Computed values

CdSnBi2(001) surface (I-42d)
functional: r2SCAN+rVV10
surface formation energy: 0.50 J/m²